Computed values

| Compound | Space group | Method | Result |
|---|---|---|---|
| SrCaCuAl | R3m | r2SCAN+rVV10 | out-of-plane distance between a layer's outermost nuclei 3.80 Å; lattice strain on going from bulk to free-standing monolayer 1.3 %; bulk interlayer spacing 7.63 Å; shortest interlayer contact 4.39 Å |
| SrGe$_2$P$_2$ | R$\bar{3}$m | r2SCAN+rVV10 | out-of-plane distance between a layer's outermost nuclei 6.56 Å; lattice strain on going from bulk to free-standing monolayer -2.3 %; bulk interlayer spacing 8.39 Å; shortest interlayer contact 3.01 Å |
| PdVSe4 | C2/m | r2SCAN+rVV10 | out-of-plane distance between a layer's outermost nuclei 2.95 Å; bulk interlayer spacing 5.50 Å; shortest interlayer contact 3.35 Å |
| C$_{22}$H$_{24}$O$_{16}$Pr$_2$ | P$\bar{1}$ | r2SCAN+rVV10 | out-of-plane distance between a layer's outermost nuclei 12.35 Å; bulk interlayer spacing 9.28 Å; shortest interlayer contact 1.65 Å |